At the r2SCAN level, the niobium vanadium carbide Nb4VC5 in No. 87 shows a G of 200 GPa and a Young's modulus of 489 GPa.
At the r2SCAN+rVV10 level, Hg3As4O8 in No. 14 shows a mean atomic volume of 16.9 Å³ per atom.
At the DD-r2SCANH with spin-orbit coupling level, InSbO3 in No. 62 shows a calculated band gap E_g of 3.49 eV.
At the Boltzmann equation in r2SCAN level, the magnesium cadmium zinc antimonide MgCd2ZnSb4 in No. 7 (temperature: 300) shows an orientation-averaged phonon thermal conductivity at 300 K from r²SCAN Boltzmann transport calculations of 1.21 W/m·K, a lowest directional κ_L at 300 K (r2SCAN, phonon BTE) of 1.08 W/m·K, a κ_L anisotropy (max/min) at 300 K from the r²SCAN phonon BTE of 1.28, a mean relative spectral width of the phonon modes at 300 K from Boltzmann transport theory at the r²SCAN level of 4.20 % and a fraction of the phonon thermal conductivity carried by interband tunneling at 300 K (r2SCAN BTE) of 10.43 %.
At the Boltzmann equation in r2SCAN+U+rVV10 level, SrNiO3 in C2/m (temperature: 300) shows an average lattice thermal conductivity at 300 K from the Boltzmann transport equation with r2SCAN+U of 2.93 W/m·K, a r2SCAN+U BTE phonon thermal conductivity κ_ph in the direction of poorest heat conduction at 300 K of 2.55 W/m·K, a κ_L,max/κ_L,min at 300 K from the r²SCAN+U phonon BTE of 1.40, a mean phonon Γ/ω at 300 K (r2SCAN+U BTE) of 3.02 % and a wave-like tunneling fraction of the lattice thermal conductivity at 300 K from the Boltzmann transport equation with r2SCAN+U of 18.10 %.
At the r2SCAN+rVV10 level, Si2OS3 in No. 148 shows a magnetization M of 0.00 μ_B/atom.
According to r2SCAN, intermetallic NdBi2 in No. 64 has a logarithmic average phonon frequency ω_log in r2SCAN of 7.9 meV and a twice the first moment of the Eliashberg function α²F(ω) of 31 meV².
At the r2SCAN level, the (11-1) surface of ordered Hf0.5Ti0.5O2 in No. 4 shows a specific surface energy of 1.09 J/m².
At the r2SCAN+U level, the neodymium manganese oxide Nd7Mn9O28 in No. 6 shows a B_0 of 187 GPa.
At the r2SCAN level, the (001) surface of niobium rhenium oxide Nb2ReO3 in No. 123 shows a specific surface energy of 1.60 J/m².
According to HSE06, NaSmGeO4 in Pnma (remark: without spin-orbit coupling) has an assured HSE06 electron DOS effective mass of 0.44 m0 and a smallest vertical energy difference, up to 5 eV, between the electron band and the next band near the conduction band edge in HSE06 of 1.16 eV.
According to r2SCAN, the indium tantalum bromide InTaBr3 in No. 148 has a calculated band gap E_g of 0.63 eV.
At the HSE06 level, DyInI3Br in No. 14 (remark: 4f levels left out) shows a calculated band gap E_g of 3.02 eV.
According to HSEsol, the cesium mercury scandium selenide CsHgScSe3 in No. 156 has a magnetization M of 0.00 μ_B/atom.
At the HSEsol level, ordered Ga0.25Al0.75Se in No. 156 shows a calculated minimum direct band gap of 2.79 eV, a calculated band gap with SOC of 1.98 eV, a density ρ of 3.84 g/cm³ and an energy relative to competing phases of 46 meV/atom.
At the HSE06 level, the titanium tungsten oxide Ti5WO13 in No. 2 shows a magnetization M of 0.00 μ_B/atom.
According to strained cells' stresses (r2SCAN), the copper gallium tin telluride CuGaSnTe4 in No. 82 (temperature: 600, bands: hse06, carriers: electrons, doping: 19) has a P-wave modulus (AMSET input) of 58 GPa.
At the Boltzmann equation in PET-MAD, on a structure that the potential relaxed and DFT didn't level, K2CdZn2SnTe6 in No. 15 (temperature: 300) shows an average lattice thermal conductivity at 300 K from the Boltzmann transport equation with a machine-learned potential of 0.29 W/m·K, a MLIP-BTE lattice thermal conductivity κ_L in the best-conducting direction at 300 K of 0.35 W/m·K, a smallest principal value of the MLIP-based BTE lattice thermal conductivity tensor at 300 K of 0.19 W/m·K, a MLIP-based Boltzmann-transport lattice thermal conductivity anisotropy (highest/lowest direction) at 300 K of 1.87, an average isotopically pure lattice thermal conductivity at 300 K (BTE, machine-learning potential) of 0.29 W/m·K and a phonon ⟨Γ/ω⟩ at 300 K (MLIP, BTE) of 5.62 %.
According to r2SCAN+U, LaFeGe2O7 in P21/c has a B_0 of 135 GPa.
At the r2SCAN level, CsBa2Pd2Si15 in Imma shows a mean atomic volume of 21.4 Å³ per atom.
At the r2SCAN+rVV10 level, Cs3Rb5(SeH)4I4 in R3m shows a calculated band gap E_g of 3.58 eV.
At the G0W0@r2SCAN, with spin-orbit coupling where it matters, at 300 K level, SrTa2O6 in P4/mmm shows a m*_DOS (electrons, G0W0) of 0.72 m0.
At the r2SCAN level, antifluorite Li2O shows a density ρ of 2.08 g/cm³, an energy relative to competing phases of -734 meV/atom and an E_coh per atom of 3.98 eV/atom. As measured, it has a density of 2.02 g/cm³ and a cohesive energy of 4.033 eV per atom.
According to r2SCAN, the calcium tantalum oxide CaTa3O6 in No. 71 has a lowest Drude plasma frequency in any crystal direction of 1.08 eV, a largest principal plasma frequency of 2.63 eV, a plasma energy along the a direction of 1.62 eV, a plasma frequency along the b axis of 1.08 eV, a plasma frequency along the c axis of 2.63 eV and a root mean square Fermi velocity of 2.42 10⁵ m/s.